First-principles data

PET-MAD-S 1.6 (machine-learned potential) predicts that In2AlPSb2 in C2/m has a volume of 26 Å³ per atom.
DFT (r2SCAN) predicts that NaSnP in P63mc has a volume of 26 Å³ per atom.
DFT-PBE predicts that ZrNiAl in P-62m (-1% biaxial strain in the (11-20) plane) has a volume of 16 Å³ per atom.
PET-MAD-S 1.6 (machine-learned potential) predicts that GaAlSb2 in Cm has a volume of 29 Å³ per atom.